{"compound": "BeGeAs2", "space_group": "I-42d", "method": "G₀W₀@r2SCAN (with r2SCAN's spin-orbit coupling added)", "theoretical difference between the direct and fundamental band gaps (G0W0+SOC) [eV]": 0.37}
{"compound": "ordered MgGeAs1.5P0.5", "space_group": "C2", "method": "G₀W₀@r2SCAN (with r2SCAN's spin-orbit coupling added)", "theoretical difference between the direct and fundamental band gaps (G0W0+SOC) [eV]": 0.00}